First-principles data

Task: estimate the r2SCAN+rVV10 result for Sn10In12Y2PTe23 (101) in Imm2.
Answer: surface energy 0.43 J/m²